First-principles data

* ZnAl3 [P-6m2]: GGA-PBEsol atomic volume 15.9 Å³ per atom